DFT results

At the PBE0-D4//rev-vdW-DF2 level, solid Tm(C2H12B2N)3(thf) (C2H12B2N has SMILES [BH3-][N+]([BH3-])(C)C) (molecular crystal, space group P21/c, 4 formula units per primitive cell) (remark: the same calculation in rev-vdW-DF2 missed its lab check on differences between like compounds; melting and decomposition are ignored; this method overstates metal-organics' vapor pressures, on average over tenfold) shows a log₁₀[p_vap(25 °C)/Pa] of -3.9, a log₁₀[p_vap(200 °C)/Pa] of 4.1, a log₁₀[p_vap(250 °C)/Pa] of 5.4, a log₁₀[p_vap(300 °C)/Pa] of 6.4 and a sublimation temperature T_sub at a vapour pressure of 1 mmHg of 413 K.
At the r2SCAN+rVV10//rev-vdW-DF2 level, solid Bi(C3HF6O)3(py)2 (C3HF6O has SMILES [O-]C(C(F)(F)F)C(F)(F)F) (molecular crystal, space group P32, 3 formula units per primitive cell) (remark: the same calculation in rev-vdW-DF2 missed its lab check on differences between like compounds; melting and decomposition are ignored; a very soft mode may overstate the entropy and pressure) shows a log₁₀[p_vap(25 °C)/Pa] of -10.4, a log₁₀[p_vap(125 °C)/Pa] of -2.7, a log₁₀[p_vap(175 °C)/Pa] of -0.1, a log₁₀[p_vap(225 °C)/Pa] of 1.9 and a sublimation temperature T_sub at a vapour pressure of 1 mmHg of 504 K.